Simulation summary

| Formula | Symmetry | Case | Theory | Remark | Density of electronic states g(E) within roughly 0.4 eV on either side of the Fermi level [states/eV per atom] |
|---|---|---|---|---|---|
| ordered Hf$_{0.5}$Ti$_{0.5}$Si | P2$_1$/m, no. 11 | neutral hafnium self-interstitial, 32-atom simulation cell | r2SCAN | - | 0.352 |
| KCu$_4$S$_3$ | P4/mmm, no. 123 | neutral potassium self-interstitial, 32-atom simulation cell | r2SCAN | doubtful | 0.336 |
| Ge$_2$InSbTe$_5$ | P3m1, no. 156 | - | optB88-vdW | - | 0.312 |
| ordered Si$_{0.5}$Sn$_{0.5}$ | R3m, no. 160 | substitutional antimony impurity at the tin site (site 4 of 5), 20% Sb doping | PBEsol | doubtful | 0.332 |
| TaWN$_2$ | Pmm2, no. 25 | - | PBEsol | - | 0.375 |
| LiPd$_2$Sn | Fm$\bar{3}$m, no. 225 | neutral palladium vacancy, 32-atom simulation cell | r2SCAN | - | 0.360 |
| hexagonal VSi$_2$ | - | substitutional titanium impurity at the vanadium site, 16.7% Ti doping | WC | - | 0.417 |
| WMoCuAl$_5$ | P4/mmm, no. 123 | neutral aluminum-on-copper antisite, 32-atom simulation cell | PBEsol | doubtful | 0.247 |